DFT results

We ran HSE06+D3 on Mg<sub>7</sub>Ga<sub>8</sub>SnSe<sub>12</sub>S<sub>8</sub> (P-1, triclinic) and found that its calculated band gap is 0.76 eV.